We ran rev-vdW-DF2 on an ordered monolayer of the alcohol C4H10O (R-OH → RO* + H*, R = butyl, H* on a surface anion) on bare rutile SnO2(110) (remark: not checked against measurements; sensitive to the slab's thickness; a small difference, which magnifies errors; at one density or more, protons moved, so the layer isn't quite the equation's product) and found that its differential reaction energy per molecule from 3.11 to 4.66 molecules/nm² (negative = favorable) is -1.1 eV.
We ran BEEF-vdW on rev-vdW-DF2 geometries on an ordered monolayer of the alcohol C18H38O (R-OH → RO* + ½ H2, R = octadecyl) on (111) face of bare iridium (remark: not checked against measurements; a thicker slab probably binds a little more strongly; a small difference, which magnifies errors) and found that its differential reaction energy per molecule from 3.93 to 4.49 molecules/nm² (negative = favorable) is -0.3 eV and its differential reaction energy per molecule from 4.49 to 5.24 molecules/nm² (negative = favorable) is -3.1 eV.
When an ordered monolayer of the phosphonic acid C18H39O3P (R-PO(OH)2 → RPO3H* + ½ H2, R = octadecyl) on clean TiN(100) surface is calculated with optB88-vdW on rev-vdW-DF2 geometries (remark: not checked against measurements; a small difference, which magnifies errors), the differential reaction energy per molecule from 3.20 to 3.74 molecules/nm² (negative = favorable) is -5.5 eV and the differential reaction energy per molecule from 3.74 to 4.48 molecules/nm² (negative = favorable) is -6.0 eV.
We ran r2SCAN+rVV10 on rev-vdW-DF2 geometries on an ordered monolayer of the thiol C8H18S (R-SH → RS* + H*, R = octyl, H* on a surface anion) on bare RuO2(110) (remark: not checked against measurements; r2SCAN+rVV10's magnetism here may be an artefact; a small difference, which magnifies errors; at one density or more, without spin, though the layer may be magnetic) and found that its differential reaction energy per molecule from 2.55 to 3.40 molecules/nm² (negative = favorable) is -2.0 eV.